Calculated properties

compound  case  theory  remark  result
amorphous InGaZnO<sub>4</sub> generated with a cooling rate of 270 K/ps  O atom (neighbours Zn at 1.90 Å (which has 4 O), Zn at 2.00 Å (4 O), Zn at 2.02 Å (5 O), Zn at 2.10 Å (4 O); 2.6 Å from the defect) at interstitial H (charge -1; as H on metal; nearest metals Zn at 1.7 Å, Zn at 1.7 Å, Zn at 2.4 Å, Zn at 2.5 Å and Zn at 3.0 Å)  LAK on r2SCAN geometries  such values missed their lab check; a learned potential made the glass; usually not the lowest form at this charge  ¹⁷O C_Q 4.14 MHz; quadrupolar asymmetry parameter η<sub>Q</sub> 0.37
amorphous mixed oxide of indium, gallium and zinc in the atomic proportions 2:1:1  O atom (bonded to 2 In, 1 Ga and 1 Zn; 3.32 Å from the defect) at an O vacancy (charge 0; the missing O was bonded to 1 In and 2 Ga; nearest metals Ga at 1.6 Å, Ga at 1.6 Å, In at 2.1 Å, Zn at 3.2 Å and In at 3.2 Å)  r2SCAN  such values missed their lab check; a learned potential made the glass  ¹⁷O C_Q -2.56 MHz; quadrupolar asymmetry parameter η<sub>Q</sub> 0.16
amorphous mixed oxide of indium, gallium and zinc in the atomic proportions 1:1:2  O atom (bonded to 1 Ga and 2 Zn; 3.05 Å from the defect) at an O vacancy holding one H (charge +1; as H on metal; the missing O was bonded to 2 In and 2 Zn; nearest metals Zn at 1.9 Å, In at 2.1 Å, In at 2.5 Å, Zn at 3.0 Å and Ga at 3.4 Å)  r2SCAN  such values missed their lab check; a learned potential made the glass  ¹⁷O C_Q 5.16 MHz; quadrupolar asymmetry parameter η<sub>Q</sub> 0.45
amorphous mixed oxide of indium, gallium and zinc in the atomic proportions 1:1:4  O atom (bonded to 1 Ga and 2 Zn; to 1 Ga and 3 Zn without the defect; 2.69 Å from the defect) at an O vacancy holding one H (charge +1; as H on metal; the missing O was bonded to 1 In, 1 Ga and 2 Zn; nearest metals Ga at 1.9 Å, Zn at 2.0 Å, In at 2.5 Å, Zn at 2.6 Å and Zn at 3.3 Å)  HSE06 on r2SCAN geometries  such values missed their lab check; a learned potential made the glass; the sign means little, as η is near 1  ¹⁷O C_Q -1.83 MHz
amorphous indium-gallium oxide (3:1 In:Ga)  O atom (neighbours Ga at 1.86 Å (which has 3 O), In at 2.09 Å (5 O), In at 2.43 Å (6 O); 2.89 Å from the defect) at interstitial H (charge -1; as H on metal; nearest metals Ga at 1.5 Å, Ga at 3.0 Å, In at 3.0 Å, Ga at 3.1 Å and Ga at 3.2 Å)  LAK on r2SCAN geometries  such values missed their lab check; a learned potential made the glass; usually not the lowest form at this charge  ¹⁷O C_Q 5.37 MHz; quadrupolar asymmetry parameter η<sub>Q</sub> 0.76
amorphous In-Ga-Zn oxide (In:Ga:Zn = 4:2:3)  O atom (bonded to 2 In, 1 Ga and 1 Zn; 3.22 Å from the defect) at interstitial H (charge -1; as H on metal; nearest metals In at 1.8 Å, Zn at 2.3 Å, In at 2.8 Å, Zn at 3.0 Å and Zn at 3.1 Å)  HSE06 on r2SCAN geometries  such values missed their lab check; a learned potential made the glass; usually not the lowest form at this charge  ¹⁷O C_Q 1.82 MHz
amorphous In-Ga-Zn oxide (In:Ga:Zn = 3:1:1)  O atom (bonded to 3 In and 1 Zn; 3.85 Å from the defect) at interstitial H (charge -1; as a hydroxyl; nearest metals In at 2.6 Å, In at 2.6 Å, In at 3.2 Å, Ga at 3.3 Å and Zn at 3.7 Å)  LAK on r2SCAN geometries  such values missed their lab check; a learned potential made the glass; metals trap two of the electrons, and in HSE06 such forms are almost never as stable as charge +1  ¹⁷O C_Q 2.43 MHz
amorphous indium-zinc oxide (1:1 In:Zn)  O atom (bonded to 4 In; 2.66 Å from the defect) at an O vacancy holding one H (charge +1; as H on metal; the missing O was bonded to 4 In; nearest metals In at 2.1 Å, In at 2.1 Å, In at 2.4 Å, In at 2.5 Å and In at 3.6 Å)  LAK on r2SCAN geometries  such values missed their lab check; a learned potential made the glass  ¹⁷O C_Q 2.01 MHz
amorphous mixed oxide of indium, gallium and zinc in the atomic proportions 5:1:3  O atom (bonded to 2 In and 1 Zn; 3.17 Å from the defect) at interstitial H (charge -1; as a hydroxyl; nearest metals Zn at 2.7 Å, In at 2.8 Å, In at 2.8 Å, In at 2.8 Å and Zn at 2.9 Å)  LAK on r2SCAN geometries  such values missed their lab check; a learned potential made the glass; it may ionize in a larger cell; metals trap two of the electrons, and in HSE06 such forms are almost never as stable as charge +1; includes a lasting rearrangement of the glass  ¹⁷O C_Q 3.97 MHz
amorphous In-Ga-Zn oxide (In:Ga:Zn = 1:2:1)  O atom (bonded to 2 Ga and 1 Zn; 3.20 Å from the defect) at interstitial H (charge -1; as a hydroxyl; nearest metals Ga at 2.3 Å, Zn at 2.3 Å, In at 2.6 Å, Ga at 2.8 Å and Ga at 3.0 Å)  r2SCAN  such values missed their lab check; a learned potential made the glass; it may ionize in a larger cell; metals trap two of the electrons, and in HSE06 such forms are almost never as stable as charge +1  ¹⁷O C_Q 5.61 MHz; quadrupolar asymmetry parameter η<sub>Q</sub> 0.33
amorphous mixed oxide of indium, gallium and zinc in the atomic proportions 4:1:1  O atom (bonded to 3 In; 3.72 Å from the defect) at interstitial H (charge -1; as a hydroxyl; nearest metals Zn at 2.2 Å, In at 2.4 Å, In at 2.6 Å, Ga at 2.7 Å and Zn at 3.2 Å)  HSE06 on r2SCAN geometries  such values missed their lab check; a learned potential made the glass; the structure isn't a minimum in HSE06; metals trap two of the electrons, and in HSE06 such forms are almost never as stable as charge +1; includes a lasting rearrangement of the glass  ¹⁷O C_Q 5.57 MHz
amorphous indium-gallium oxide (1:1 In:Ga)  O atom (bonded to 3 In and 1 Ga at 2.14 to 2.25 Å), defect-free, melt-quenched sample 3  r2SCAN  such values missed their lab check; a learned potential made the glass  ¹⁷O C_Q 1.87 MHz; quadrupolar asymmetry parameter η<sub>Q</sub> 0.07
amorphous mixed oxide of indium, gallium and zinc in the atomic proportions 2:1:2  O atom (bonded to 3 In and 1 Zn; 2.66 Å from the defect) at an O vacancy (charge 0; the missing O was bonded to 3 In and 1 Ga; nearest metals Ga at 1.6 Å, In at 1.9 Å, In at 2.4 Å, In at 2.4 Å and Ga at 3.5 Å)  LAK on r2SCAN geometries  such values missed their lab check; a learned potential made the glass  ¹⁷O C_Q -1.80 MHz
amorphous mixed oxide of indium, gallium and zinc in the atomic proportions 10:1:1  O atom (bonded to 4 In; 3.33 Å from the defect) at an O vacancy (charge +2; the missing O was bonded to 2 In, 1 Ga and 1 Zn; nearest metals Zn at 1.9 Å, In at 2.3 Å, In at 2.5 Å, Ga at 2.5 Å and Ga at 3.6 Å)  r2SCAN  such values missed their lab check; a learned potential made the glass  ¹⁷O C_Q 2.46 MHz; quadrupolar asymmetry parameter η<sub>Q</sub> 0.59
amorphous In-Ga oxide (In:Ga = 2:1)  O atom (bonded to 2 In and 2 Ga; 3.90 Å from the defect) at interstitial H (charge +1; as a hydroxyl; nearest metals In at 2.5 Å, In at 2.6 Å, Ga at 2.6 Å, In at 2.6 Å and In at 2.7 Å)  r2SCAN  such values missed their lab check; a learned potential made the glass  ¹⁷O C_Q 2.00 MHz; quadrupolar asymmetry parameter η<sub>Q</sub> 0.14
amorphous mixed oxide of indium, gallium and zinc in the atomic proportions 2:2:1  O atom (bonded to 1 In, 1 Ga and 1 Zn at 1.84 to 2.11 Å), defect-free, melt-quenched sample 8  LAK on r2SCAN geometries  such values missed their lab check; a learned potential made the glass  ¹⁷O C_Q 4.39 MHz
amorphous mixed oxide of indium, gallium and zinc in the atomic proportions 5:1:6  O atom (bonded to 3 In and 1 Zn; 3.59 Å from the defect) at interstitial H (charge -1; as a hydroxyl; nearest metals Zn at 2.5 Å, In at 2.6 Å, In at 2.6 Å, Ga at 2.7 Å and Zn at 2.9 Å)  r2SCAN  such values missed their lab check; a learned potential made the glass; it may ionize in a larger cell; metals trap two of the electrons, and in HSE06 such forms are almost never as stable as charge +1; the sign means little, as η is near 1  ¹⁷O C_Q 2.48 MHz; quadrupolar asymmetry parameter η<sub>Q</sub> 0.92
amorphous In-Ga-Zn oxide (In:Ga:Zn = 1:3:2)  O atom (bonded to 1 In and 2 Ga; 3.03 Å from the defect) at an O vacancy holding one H (charge -1; as H on metal; the missing O was bonded to 2 In and 1 Ga; nearest metals Ga at 1.8 Å, In at 1.8 Å, In at 2.0 Å, Ga at 3.2 Å and Ga at 3.2 Å)  r2SCAN  such values missed their lab check; a learned potential made the glass; it may ionize in a larger cell; metals trap two of the electrons, and in HSE06 such forms are almost never as stable as charge +1  ¹⁷O C_Q 5.56 MHz; quadrupolar asymmetry parameter η<sub>Q</sub> 0.63
amorphous indium-gallium oxide (1:2 In:Ga)  O atom (bonded to 3 Ga; 3.52 Å from the defect) at interstitial H (charge +1; as a hydroxyl; nearest metals Ga at 2.4 Å, Ga at 2.4 Å, Ga at 2.7 Å, Ga at 2.8 Å and Ga at 3.0 Å)  LAK on r2SCAN geometries  such values missed their lab check; a learned potential made the glass; includes a lasting rearrangement of the glass  ¹⁷O C_Q 5.67 MHz
amorphous In-Zn oxide (In:Zn = 1:2)  O atom (bonded to 1 In and 3 Zn; 3.55 Å from the defect) at an O vacancy (charge 0; the missing O was bonded to 1 In and 3 Zn; nearest metals In at 1.9 Å, Zn at 2.0 Å, Zn at 2.5 Å, Zn at 2.6 Å and Zn at 3.3 Å)  LAK on r2SCAN geometries  such values missed their lab check; a learned potential made the glass; the structure isn't a minimum in HSE06; includes a lasting rearrangement of the glass  ¹⁷O C_Q -1.63 MHz
Ga<sub>2</sub>O<sub>3</sub> in the amorphous state  O atom (bonded to 3 Ga at 1.81 to 2.06 Å), defect-free, melt-quenched sample 1  LAK on r2SCAN geometries  such values missed their lab check; a learned potential made the glass  ¹⁷O C_Q 5.12 MHz
amorphous mixed oxide of indium, gallium and zinc in the atomic proportions 3:1:2  O atom (bonded to 2 In and 2 Ga at 1.87 to 2.42 Å), defect-free, melt-quenched sample 7  r2SCAN with semicore states  such values missed their lab check; a learned potential made the glass; the sign means little, as η is near 1  ¹⁷O C_Q 2.30 MHz
amorphous gallium-zinc oxide (1:2 Ga:Zn)  O atom (bonded to 1 Ga and 2 Zn; to 2 Ga and 2 Zn without the defect; 3.02 Å from the defect) at an O vacancy holding two H (charge 0; as two H on metals; the missing O was bonded to 2 Ga and 1 Zn; nearest metals Ga at 1.8 Å, Zn at 2.0 Å, Zn at 2.5 Å, Zn at 2.6 Å and Zn at 3.5 Å)  HSE06 on r2SCAN geometries  such values missed their lab check; a learned potential made the glass; includes a lasting rearrangement of the glass  ¹⁷O C_Q 3.19 MHz
amorphous indium-zinc oxide (1:3 In:Zn)  O atom (neighbours Zn at 1.94 Å (which has 4 O), Zn at 1.94 Å (3 O), Zn at 1.99 Å (4 O), In at 2.13 Å (5 O); 3.09 Å from the defect) at an O vacancy holding one H (charge -1; as H on metal; the missing O was bonded to 1 In and 3 Zn; nearest metals Zn at 1.5 Å, Zn at 1.8 Å, In at 2.0 Å, Zn at 2.5 Å and Zn at 3.1 Å)  LAK on r2SCAN geometries  such values missed their lab check; a learned potential made the glass; it may ionize in a larger cell; metals trap two of the electrons, and in HSE06 such forms are almost never as stable as charge +1  ¹⁷O C_Q -1.78 MHz; quadrupolar asymmetry parameter η<sub>Q</sub> 0.41